Calculated properties

Calculations on Zr$_{2}$AuIn (I4/mmm) with DFT-PBEsol yield a calculated band gap of 0.00 eV.

With r²SCAN+rVV10, we obtain for PbGeTe$_{2}$ (R3m) a calculated band gap of 0.93 eV.